[RPBE//r²SCAN+rVV10] β-Si3N4(0001) slab with 6.0 NH2 and 6.0 NH surface sites per nm², reaction N-H* + TiCp(NMe2)3 → N-Ti(C5H5)(NMe2)2* + HNMe2 (first ligand exchange), 1.50 nm² cell (remark: r2SCAN+rVV10 missed its lab check on barriers; includes a rearrangement after desorption): overall barrier height including desorption, max(Ej − Ei) over all states i and later states j = 2.99 eV